Q: What does transition-state theory on rev-vdW-DF2//r2SCAN+rVV10 give for the reaction O-H* + Mo(MeCp)(CO)2(NO) → O-Mo(CO)2(NO)* + MeCpH (Mo(MeCp)(CO)2(NO) = dicarbonyl(methylcyclopentadienyl)(nitrosyl)molybdenum) at a full inhibitor layer of acetic acid (bound by AcOH + OH* → C2H3O2* + H2O; 3.4 per nm²), less one molecule per cell, on a-SiO<sub>2</sub> with an OH site density of 4.1 sites/nm² (1.45 nm² cell, gas at 10 Pa) (remark: not checked against measurements; a higher saddle may lie on the way; an unconfirmed saddle; one patch of a glass that a learned potential made; the slab has a lower form; with estimated vibrations)?
A: The log₁₀ of the net reaction rate per surface site (s⁻¹) at 150 °C, side reactions ignored is -13.7, the log₁₀ of the net reaction rate per surface site (s⁻¹) at 250 °C, side reactions ignored is -11.4 and the log₁₀ of the net reaction rate per surface site (s⁻¹) at 350 °C, side reactions ignored is -9.8.

Q: What does transition-state theory on rev-vdW-DF2//r2SCAN+rVV10 give for methoxo(methyl)bis(methylcyclopentadienyl)hafnium adsorbed on a full inhibitor layer of ethanol (bound by EtOH + OH* → C2H5O* + H2O; 5.9 per nm²), less one molecule per cell, on a-HfO<sub>2</sub> with an OH site density of 6.7 sites/nm² (1.19 nm² cell, gas at 10 Pa) (remark: not checked against measurements; one patch of a glass that a learned potential made; with estimated vibrations)?
A: The log10(θ) at adsorption-desorption equilibrium for the intact molecule, 250 °C, reactions ignored is -8.0.

Task: estimate the transition-state theory on optB88-vdW//r2SCAN+rVV10 result for the reaction MoF5* + H2 → MoHF4* + HF on Cu<sub>2</sub>O(100) with a bridging-OH density of 5.6 nm⁻² (copper native-oxide model), holding the O-MoF<sub>5</sub>* left when MoF<sub>6</sub> reacts with O-H* and releases HF (1.43 nm² cell, gas at 10 Pa) (remark: not checked against measurements; a lower path may exist; a spin crossing wasn't calculated; other bonds change too; the precursor's own reaction is doubtful; the saddle covers only part of the step).
Answer: log₁₀ of the net reaction rate per surface site (s⁻¹) at 150 °C, side reactions ignored -16.4, log₁₀ of the net reaction rate per surface site (s⁻¹) at 250 °C, side reactions ignored -12.1, log₁₀ of the net reaction rate per surface site (s⁻¹) at 350 °C, side reactions ignored -9.2 and log₁₀ of the net reaction rate per surface site (s⁻¹) at 450 °C, side reactions ignored -7.1

Task: estimate the transition-state theory on r2SCAN+rVV10 result for the reaction Ru(tmm)(CO)3 → Ru(tmm)(CO)2* + CO* (Ru(tmm)(CO)3 = tricarbonyl(trimethylenemethane)ruthenium) at a full inhibitor layer of (dimethylamino)trimethylsilane (bound by SiMe3(NMe2) → SiC5H14N* + ½ H2; 2.0 per nm²) on bare Cu(100) slab (1.01 nm² cell, gas at 10 Pa) (remark: not checked against measurements; the product can fall back, so it assumes a further step that takes 1 s; with estimated vibrations).
Answer: log₁₀ of the net reaction rate per surface site (s⁻¹) at 150 °C, side reactions ignored -18.4, log₁₀ of the net reaction rate per surface site (s⁻¹) at 250 °C, side reactions ignored -17.3 and log₁₀ of the net reaction rate per surface site (s⁻¹) at 350 °C, side reactions ignored -16.6

Task: estimate the transition-state theory on optB88-vdW//r2SCAN+rVV10 result for the reaction Mo(PhEt)2 → Mo(PhEt)* + PhEt (Mo(PhEt)2 = bis(ethylbenzene)molybdenum) on Si(100)-(2×1), with one Cl on each dimer atom (1.18 nm² cell, gas at 10 Pa) (remark: r2SCAN+rVV10 missed its lab check on sticking probabilities; a lower path may exist; a structure isn't fully relaxed; from a constrained structure, not a true saddle; its electronic state is in doubt; with estimated vibrations).
Answer: log10 of the reaction probability at 250 °C -15.7

Task: estimate the transition-state theory on optB88-vdW//r2SCAN+rVV10 result for the reaction Hf(NMe2)4 → C8H23HfN4* + H* (by C-H scission; Hf(NMe2)4 = tetrakis(dimethylamido)hafnium) at a full inhibitor layer of (dimethylamino)trimethylsilane (bound by SiMe3(NMe2) → SiC5H14N* + ½ H2; 2.0 per nm²), less one molecule per cell, on bare Rh(111) slab (0.99 nm² cell, gas at 10 Pa) (remark: not checked against measurements; its electronic state is in doubt; r2SCAN+rVV10's magnetism here may be an artefact; with estimated vibrations).
Answer: E<sub>a</sub>(from adsorbed state, 250 °C) in the Arrhenius rate law 0.32 eV, common logarithm of the forward reaction rate coefficient (per second, from the adsorbed state) at 250 °C 5.4, decadic logarithm of the reverse reaction rate constant, k in s⁻¹, at 250 °C 6.8 and log10 of the reaction probability at 250 °C -1.9

Q: What does optB88-vdW//r2SCAN+rVV10 give for tricarbonyl(trimethylenemethane)ruthenium adsorbed on a full inhibitor layer of p-toluidine (bound by toluidine → C7H8N* + ½ H2; 5.6 per nm²) on TiN(100) (clean surface) (1.78 nm² cell) (remark: not checked against measurements; its electronic state is in doubt)?
A: The molecular E<sub>ads</sub>, negative for exothermic adsorption is -0.48 eV.

Q: What does rev-vdW-DF2//r2SCAN+rVV10 give for a full inhibitor layer of pinacolborane (bound by HBpin → BC6H12O2* + ½ H2) on bare Mo(110) slab (1.54 nm² cell, 2.6 molecules per nm²) (remark: r2SCAN+rVV10 missed its lab check on layers' densities and losses)?
A: The mean reaction energy per molecule is -1.45 eV.

Task: estimate the transition-state theory on optB88-vdW//r2SCAN+rVV10 result for the reaction [C6H5N]H* + HfCp(OMe)3 → [C6H5N]Hf(C5H5)(OMe)2* + MeOH (HfCp(OMe)3 = (cyclopentadienyl)trimethoxohafnium) at a full inhibitor layer of aniline (bound by aniline → C6H6N* + ½ H2; 2.7 per nm²) on bare W(110) slab (1.48 nm² cell, gas at 10 Pa) (remark: not checked against measurements; with estimated vibrations).
Answer: log₁₀ of the net reaction rate per surface site (s⁻¹) at 150 °C, side reactions ignored -6.3, log₁₀ of the net reaction rate per surface site (s⁻¹) at 250 °C, side reactions ignored -6.5 and log₁₀ of the net reaction rate per surface site (s⁻¹) at 350 °C, side reactions ignored -6.6

Q: What does optB88-vdW//r2SCAN+rVV10 give for Mo(CO)6 adsorbed on H/Ge(100)-(2×1) at one H per dimer atom (1.28 nm² cell) (remark: not checked against measurements)?
A: The molecular E<sub>ads</sub>, negative for exothermic adsorption is -0.54 eV.

Task: estimate the RPBE//r2SCAN+rVV10 result for the reaction Hf(OtBu)4 → C16H35HfO4* + H* (by C-H scission, on the surface's metal atoms; Hf(OtBu)4 = tetrakis(tert-butoxo)hafnium) on 0.25 ML O(hcp)/Ru(0001) in the (2×2) phase (1.76 nm² cell) (remark: not checked against measurements; other bonds change too).
Answer: energy of the adsorbed products relative to the separated reactants, with surface annealing 3.12 eV

Task: estimate the transition-state theory on r2SCAN+rVV10 result for HfCl4 adsorbed on a full inhibitor layer of (dimethylamino)trimethylsilane (bound by SiMe3(NMe2) → SiC5H14N* + ½ H2; 1.9 per nm²) on bare c-TaN(100) (distorted) (1.54 nm² cell, gas at 10 Pa) (remark: not checked against measurements; its electronic state is in doubt; the ideal slab's distortion is peculiar to this cell; with estimated vibrations).
Answer: log10(θ) at adsorption-desorption equilibrium for the intact molecule, 250 °C, reactions ignored 0.0

Task: estimate the optB88-vdW//r2SCAN+rVV10 result for the reaction Ru(tmm)(CO)3 → Ru(tmm)(CO)2* + CO (Ru(tmm)(CO)3 = tricarbonyl(trimethylenemethane)ruthenium) at a full inhibitor layer of aniline (bound by aniline + OH* → C6H6N* + H2O; 3.6 per nm²) on native cobalt oxide, modelled as wurtzite CoO(0001) with 5.7 bridging OH/nm² (1.40 nm² cell) (remark: not checked against measurements; from a constrained structure, not a true saddle; this method nearly closes the oxide's gap).
Answer: apparent barrier (transition state vs. separated reactants) 1.46 eV, reaction barrier from the adsorbed state 2.27 eV and ΔE<sub>TS</sub> = E<sub>TS</sub>(with inhibitor) − E<sub>TS</sub>(without inhibitor), best site on each surface 0.83 eV

Q: What does RPBE//r2SCAN+rVV10 give for the reaction Ru(acac)2(CO)2 → Ru(acac)(CO)2* + acac* (Ru(acac)2(CO)2 = bis(acetylacetonato)dicarbonylruthenium) on bare Pt(111) slab (1.67 nm² cell) (remark: not checked against measurements; its electronic state is in doubt)?
A: The E(adsorbed products) − E(separated reactants) is 0.88 eV.

Q: What does r2SCAN+rVV10 give for the reaction O-H* + GaCl3 → O-GaCl2* + HCl at a full inhibitor layer of aniline (bound by aniline + OH* → C6H6N* + H2O; 4.5 per nm²) on a-Al<sub>2</sub>O<sub>3</sub> with an OH site density of 7.2 sites/nm² (1.11 nm² cell) (remark: one patch of a glass that a learned potential made; the slab has a lower form)?
A: The H–Cl distance between the reacting atoms in the transition state is 1.69 Å, the shorter of the two reacting Ga-O distances at the TS is 2.14 Å, the longer reacting Ga-O distance at the transition state is 3.14 Å, the O–H distance between the reacting atoms in the transition state is 1.10 Å and the Ga–Cl distance between the reacting atoms in the transition state is 2.57 Å.

Q: What does HSE06-D3(BJ)//r2SCAN+rVV10 give for the reaction Ru(C6H6)(chd·H)* + H2 → RuH(C6H6)* + chd·H2 on Ru(C<sub>6</sub>H<sub>6</sub>)(chd)-exposed amorphous TiO<sub>2</sub> (4.1 OH·nm⁻²) carrying O-Ru(C<sub>6</sub>H<sub>6</sub>)(chd·H)* from reaction with O-H* (1.46 nm² cell) (remark: not checked against measurements; one patch of a glass that a learned potential made)?
A: The E(adsorbed products) − E(separated reactants) is 0.23 eV, the overall reaction energy, separated reactants to separated products is 0.93 eV and the E<sub>des</sub> of the gaseous product is 0.70 eV.

Q: What does r2SCAN+rVV10 give for the reaction Hf(NMe2)4 → C8H23HfN4* + H* (by C-H scission; Hf(NMe2)4 = tetrakis(dimethylamido)hafnium) at a full inhibitor layer of aniline (bound by aniline → C6H6N* + H*; 3.6 per nm²) on pristine Si–Co–Si trilayer-terminated CoSi<sub>2</sub>(111) (1.10 nm² cell) (remark: not checked against measurements; from a constrained structure, not a true saddle)?
A: The apparent barrier (transition state vs. separated reactants) is 3.05 eV, the reaction barrier from the adsorbed state is 3.81 eV and the ΔE<sub>TS</sub> = E<sub>TS</sub>(with inhibitor) − E<sub>TS</sub>(without inhibitor), best site on each surface is 5.65 eV.

Q: What does transition-state theory on optB88-vdW//r2SCAN+rVV10 give for tetrakis(dimethylamido)hafnium adsorbed on a full inhibitor layer of bis(dimethylamino)dimethylsilane (bound by SiMe2(NMe2)2 + H* → SiC4H12N* + C2H7N; 1.9 per nm²) on OH-terminated disordered RuO<sub>2</sub> layer on Ru(0001) at 3.8 OH/nm², modelling native ruthenium oxide (1.57 nm² cell) (remark: not checked against measurements; a surface atom is drawn up, over an unknown barrier; its electronic state is in doubt; one patch of a glass that a learned potential made; with estimated vibrations)?
A: The Arrhenius activation energy for molecular desorption (250 °C) is 1.02 eV, the lg(k<sub>des</sub>/s⁻¹), molecular desorption, T = 150 °C is 10.1 and the lg(k<sub>des</sub>/s⁻¹), molecular desorption, T = 250 °C is 12.4.

Task: estimate the ωB97M-V//r2SCAN+rVV10 result for the reaction N-[C6H12BO2]* + Ru(EtCp)2 → N-Ru(EtCp)* + [C6H12BO2]EtCp (Ru(EtCp)2 = bis(ethylcyclopentadienyl)ruthenium) at a full inhibitor layer of pinacolborane (bound by HBpin + H* → BC6H12O2* + H2; 1.7 per nm²), less one molecule per cell, on NH<sub>2</sub>/NH-terminated amorphous Si<sub>3</sub>N<sub>4</sub> (4.3 NH<sub>2</sub>/nm², 4.3 NH/nm²) (1.16 nm² cell) (remark: not checked against measurements; from a constrained structure, not a true saddle; its edge-sharing tetrahedra may be unusually reactive; one patch of a glass that a learned potential made; the slab has a lower form).
Answer: apparent barrier (transition state vs. separated reactants) 5.25 eV and reaction barrier from the adsorbed state 6.54 eV